Ta on Al's site in zinc-blende AlAs (space group F-43m) (neutral, 2 unpaired electrons, 1e20 defects/cm³) was studied in PBEsol (partly with r2SCAN force constants) + T-matrix and Boltzmann transport (remark: the same calculation in r2SCAN missed its lab check; leaves out scattering by the defect's spin or reorientation), where its phonon thermal conductivity at 200 K equals 33.3 W m⁻¹ K⁻¹, its phonon thermal conductivity at 400 K equals 20.1 W m⁻¹ K⁻¹ and its phonon thermal conductivity at 600 K equals 14.4 W m⁻¹ K⁻¹. Within r2SCAN+rVV10, substitutional defect Sn_Se in an unsupported InSe sheet one monolayer thick (remark: such values missed their lab check) is found to have a (0/−1) CTL above the VBM of 1.71 eV, a (0/−1) CTL below the CBM of 0.36 eV, a CTL (0/-1) w.r.t. vacuum of -4.56 eV, a (−1/−2) CTL above the VBM of 2.21 eV, a (−1/−2) CTL below the CBM of -0.14 eV and a CTL (-1/-2) w.r.t. vacuum of -4.06 eV. Within transition-state theory on ωB97M-V//r2SCAN+rVV10, the reaction O-Ti(OiPr)3* + H2O → O-Ti(OH)(OiPr)2* + iPrOH (co-reactant's ligand exchange; following O-H* + Ti(OiPr)4 → O-Ti(OiPr)3* + iPrOH; the grafted Ti is bonded to one O and one OH of the surface) on amorphous InGaZnO₄ with 6.9 OH/nm² (in-plane supercell area 1.16 nm²) (remark: r2SCAN+rVV10 missed its lab check on barriers; one patch of a glass that a learned potential made; the products lie above the transition state) is found to have a log₁₀ of the rate of crossing the barrier from the gas, per free site, in s⁻¹, at p = 1 Torr and T = 200 °C of 1.1, a log₁₀ of the rate of crossing the barrier from the gas, per free site, in s⁻¹, at p = 1 Torr and T = 300 °C of 1.3, a log₁₀ of the rate of crossing the barrier from the gas, per free site, in s⁻¹, at p = 1 Torr and T = 400 °C of 1.4, a log k (base 10, s⁻¹) referenced to the adsorbed state, T = 100 °C of 0.0, a log k (base 10, s⁻¹) referenced to the adsorbed state, T = 200 °C of 2.7 and a log k (base 10, s⁻¹) referenced to the adsorbed state, T = 300 °C of 4.4. A Si atom (in ClSi; bonded to Cl, and to 2 O of the surface) of reacted SiCl2 (split into ClSi (on Hf and O) and Cl (on Hf)) on hydroxylated monoclinic HfO₂(1̄11) surface (2.3 terminal OH/nm², 2.3 bridging OH/nm²) (adsorption density 0.76 nm⁻²) was studied in HSE06 ΔSCF on r2SCAN+rVV10 geometries (remark: not checked against measurements; other products may be lower), where its shift in Si 2p3/2 core ionisation energy relative to silicon attached to 2 Cl in SiCl₂ gas equals -2.64 eV. the aqueous cleavage of the Si-Br bond of SiH2(SiH3)-Br (a cluster model of silicon after a halogen's etch) by water (helped by HF) (3 further explicit waters, etchant at 1 mol/L, associative path) was studied in r2SCAN-D4/SMD//B3LYP-D4 (remark: this method missed its lab check; no saddle was found, so a constrained structure stands in for it), where its Gibbs free energy of the first transition state (Si-O bond formation) relative to the separated reactants at 25 °C equals 31.7 kJ mol⁻¹. the abstraction SiH₂(CH₃)₂(g) + OH(g) → SiH₂(CH₂)(CH₃)(g) + H₂O(g) was studied in ωB97X-D3(BJ), where its entropy of reaction at 298 K and 1 bar equals 26.5 J/(mol K) and its zero-point energy correction to the reaction enthalpy equals -3.0 kJ mol⁻¹. Within PBEsol (partly with r2SCAN force constants) + T-matrix and Boltzmann transport, a N atom occupying a C lattice site in 4H-carborundum (4H, hexagonal carbon site, +1 charge state, defect density 1e20 cm⁻³, electron-phonon scattering neglected, isotropic average) (remark: the same calculation in r2SCAN missed its lab check on dopants that give free carriers; the defect's scattering is probably a little low) is found to have a phonon thermal conductivity at 200 K of 869 W m⁻¹ K⁻¹, a phonon thermal conductivity at 400 K of 262 W m⁻¹ K⁻¹ and a phonon thermal conductivity at 600 K of 152 W m⁻¹ K⁻¹. a pair of neutral Ni and Au atoms in vacuum (lowest electronic state found, interaction energy divided by the bare nuclear Coulomb repulsion) was studied in scalar-relativistic r2SCAN (remark: not checked against measurements), where its Coulomb screening factor for atoms 0.8 Å apart equals 0.0112, its Coulomb screening factor for atoms 0.9 Å apart equals 0.00755, its Coulomb screening factor for atoms 1 Å apart equals 0.00518, its Coulomb screening factor for atoms 1.1 Å apart equals 0.00356, its Coulomb screening factor for atoms 1.2 Å apart equals 0.00244 and its Coulomb screening factor for atoms 1.3 Å apart equals 0.00165. The reaction [C2H3O2]* + HfCp2Me2 → Me* + [C2H3O2]Hf(C5H5)2Me (HfCp2Me2 = bis(cyclopentadienyl)dimethylhafnium) at a full inhibitor layer of acetic acid (bound by AcOH + NH2* → C2H3O2* + NH3; 4.3 per nm²) on a-Si₃N₄ slab terminated by NH₂ (4.3 nm⁻²) and NH (4.3 nm⁻²) (surface cell area 1.16 nm², p = 10 Pa) was studied in transition-state theory on HSE06-D3(BJ)//r2SCAN+rVV10 (remark: not checked against measurements; from a constrained structure, not a true saddle; its edge-sharing tetrahedra may be unusually reactive; one patch of a glass that a learned potential made; other bonds change too; the slab has a lower form; the true top may be higher; with estimated vibrations), where its log10 of the rate constant from the adsorbed state in s⁻¹ at 250 °C equals -14.5. Within ωB97M-V//ωB97X-D3(BJ), the gas-phase electron–MnO(OH) collision process yielding the Mn(OH)⁺ fragment ion, a neutral O atom and 2 free electrons (remark: not checked against measurements; spin-contaminated) is found to have a thermochemical threshold Eth(0 K) of 11.51 eV. A missing Zn atom in zinc(II) oxide (charge +1, spin 3/2, about C3v symmetry, nucleus: Zn with 4 O at 1.96 to 1.98 Å, 4.84 Å from the atom with the most spin, mean of 6 alike) was studied in PBEsol on HSE06 geometries (remark: the sign means little, as η is near 1), where its CQ(⁶⁷Zn) equals 1.82 MHz. Within r2SCAN on r2SCAN+rVV10 geometries, a Cl atom (bonded to Ta, and to 2 Ru of the surface; one of 2 alike) of intact adsorbed TaCl5 on clean Ru(0001) surface (adsorption density 0.99 nm⁻²) is found to have an initial-state Bader charge of Cl (no core hole) of -0.53 e, an atoms-in-molecules (AIM) charge on Cl with the core vacancy present and its charge counted of -0.05 e and a Bader electrons gained by the adsorbate upon core-hole creation (overestimates the charge transfer) of 0.66.